Computed values

| Compound | Symmetry | Case | Theory | Remark | Result |
|---|---|---|---|---|---|
| Pr₂(HPO₃)₃·H₂O | P2₁/c | Mg atom occupying a Pr lattice site, site multiplicity 4, Wyckoff letter e, coordinates 0.32 0.08 0.27 | r²SCAN with HSE06 band edges | further charges may be stable | number of unpaired non-4f electrons (q = 0) 1; number of unpaired non-4f electrons (q = -1) 0.00 |
| HfZr4N4 | I4/m | neutral N vacancy, N-rich | r²SCAN | - | defect formation energy (no ionic relaxation) 3.98 eV; change in net magnetic moment 0.0 μ_B |